DFT results

Q: What does r2SCAN+rVV10 give for C5H3CdN5O2 (P21/c)?
A: The hole effective mass along [001] is 3.8 m₀, the b-axis hole effective mass is 8.9 m₀ and the hole effective mass perpendicular to the bc plane is 36 m₀.

Q: What does r2SCAN+rVV10 give for Cs2TcCl5F (I4mm)?
A: The hole effective mass in the ab plane is 7.9 m₀ and the hole effective mass along [001] is 4.3 m₀.

Q: What does DFT (r2SCAN) give for SrPbHgO2Cl2 (Cm)?
A: The hole effective mass at 12° from the normal to the bc plane is 1.2 m₀, the b-axis hole effective mass is 3.8 m₀ and the hole mass 12° off the c-axis is 3.9 m₀.

Q: What does r2SCAN+rVV10 give for LaH2I (P-3m1)?
A: The hole effective mass in the ab plane is 0.89 m₀.

Task: estimate the r2SCAN+rVV10 result for C26H32CaN2O14P2 (P-1).
Answer: mh* (∥ a) 2.4 m₀

Q: What does r2SCAN+U give for MgMnF4 (Cm)?
A: The hole mass 9° off the c-axis is 12 m₀, the b-axis hole effective mass is 28 m₀ and the hole effective mass at 9° from the normal to the bc plane is 40 m₀.

Task: estimate the r2SCAN+rVV10 result for W3MoTe6Se2 (P3m1).
Answer: hole effective mass in the ab plane 0.52 m₀

Q: What does r2SCAN+rVV10 give for PbGaBrCl4 (C2/m)?
A: The hole mass 2° off the c-axis is 1.3 m₀, the b-axis hole effective mass is 1.6 m₀ and the hole effective mass at 2° from the normal to the bc plane is 10 m₀.

Task: estimate the DFT (r2SCAN) result for ZnAl2B28 (P1).
Answer: hole eff. mass (13° from [1−10]) 0.70 m₀, effective mass of holes at 13° to the ab-plane normal 1.0 m₀ and hole eff. mass (5° from [110]) 2.7 m₀

Task: estimate the DFT (r2SCAN) result for NdGa3(BO3)4 (R32).
Answer: hole effective mass in the ab plane 4.0 m₀ and hole effective mass along [001] 15 m₀

Q: What does DFT (r2SCAN) give for Ca3SiO4Br2 (P-1)?
A: The b-axis hole effective mass is 1.2 m₀, the hole effective mass at 3° from the normal to the bc plane is 26 m₀ and the effective mass of holes at 12° to the ab-plane normal is 48 m₀.

Q: What does r2SCAN+rVV10 give for C22H30N4O2 (P-1)?
A: The hole eff. mass (11° from [1−1−1]) is 3.6 m₀, the hole effective mass at 25° from the normal to the bc plane is 26 m₀ and the hole eff. mass (13° from [1−11]) is 46 m₀.

Q: What does r2SCAN+rVV10 give for K2Ce2VS6 (C2/m)?
A: The mh at 20° to [100] is 16 m₀, the b-axis hole effective mass is 31 m₀ and the effective mass of holes at 20° to the ab-plane normal is 32 m₀.

Task: estimate the r2SCAN+rVV10 result for Bi4SiSe7 (P-3m1).
Answer: hole effective mass in the ab plane 0.92 m₀ and hole effective mass along [001] 1.4 m₀

Task: estimate the r2SCAN+rVV10 result for RbPaH2Cl8 (P-1).
Answer: hole eff. mass (3° from [1−1−1]) 2.2 m₀, hole eff. mass (16° from [101]) 7.3 m₀ and hole eff. mass (17° from [11−1]) 14 m₀

Q: What does r2SCAN+rVV10 give for C12H8Br2CoN4 (Pnnm)?
A: The hole effective mass along [001] is 1.9 m₀ and the mh* (∥ a) is 19 m₀.